Compound  System  Functional  Remark  Result
bulk GaAs (F-43m) in which C substitutes for 6.25% of the As (N_C = 1.4×10²¹ cm⁻³)  periodic dopants in charge state q = 0, undoped lattice parameters from r2SCAN, w/o SOC  HSE06 on r²SCAN geometries  this method missed its lab check  ΔE$_{BM}$ (pristine host, rigid-band model, equal hole density) 0.652 eV; rigid-band optical mass of the undoped host at the same hole density 0.428 m₀; bare plasma frequency ω$_p$ of the pristine host under rigid-band p-type doping to the same carrier density 2.10 eV
P6₃mc phase of ZnO with 1.39% of its zinc atoms replaced by silicon (5.9×10²⁰ cm⁻³)  periodic dopants in charge state q = 0, undoped lattice parameters from r2SCAN, w/o SOC  r²SCAN  the same calculation in HSE06 missed its lab check  ΔE$_{BM}$ (pristine host, rigid-band model, equal electron density) 1.353 eV; optical effective mass m*$_{opt}$ from rigidly filling the undoped host's conduction band with as many electrons 0.470 m₀; ħω_p (unscreened, undoped host in the RBA, equal electron density) 1.86 eV
ZnO (P63mc) with Hf on 6.25% of the Zn sites (2.6×10²¹ cm⁻³)  periodic array of neutral dopants, at the undoped r2SCAN lattice, no spin-orbit coupling  TASK on r²SCAN geometries  the same calculation in HSE06 missed its lab check  ΔE$_{BM}$ (pristine host, rigid-band model, equal electron density) 2.733 eV; optical effective mass m*$_{opt}$ from rigidly filling the undoped host's conduction band with as many electrons 0.668 m₀; ħω_p (unscreened, undoped host in the RBA, equal electron density) 3.31 eV
InP (F-43m) at a substitutional Cd doping level of 3.1×10²⁰ cm⁻³ (In-site dopant fraction x = 1.56%)  periodic impurity array (q = 0), undoped r2SCAN+rVV10 latt. params., w/o SOC  r²SCAN  the same calculation in HSE06 missed its lab check  ΔE$_{BM}$ (pristine host, rigid-band model, equal hole density) 0.214 eV; rigid-band optical mass of the undoped host at the same hole density 0.496 m₀; bare plasma frequency ω$_p$ of the pristine host under rigid-band p-type doping to the same carrier density 0.923 eV